r2SCAN + T-matrix run on 4H-SiC, Bi replacing C, 4H polytype, +1 charge state at the carbon h site (remark: not checked against measurements; the defect's scattering is probably a little low; a weak resonance can come from the cell's size) finished: ν_res for phonon scattering = 3.1 THz